1. Zn2CdHgS3Se (space group Amm2, No. 38), +0.75% biaxial strain in the (100) plane: Stillinger-Weber (force field) mean atomic volume 23 Å3/atom
2. InGaP2 (space group P3m1), at 0.5 GPa: PBEsol computed smallest valence-to-conduction band gap at the same k-point 0.636 eV [lab value: Ga0.5In0.5P (alloy, F-43m) at ambient pressure: band gap 1.98 eV]